First-principles data

## Ga2Al2NSb3 [Cm]
DFT (LDA) results
density of states within about 0.2 eV of the Fermi level: 0.137 states/eV per atom

## FrAuSe [Cmcm]
DFT-PBEsol results
mean electronic relative permittivity: 4.906
long-wavelength refractive index (mean over directions): 2.215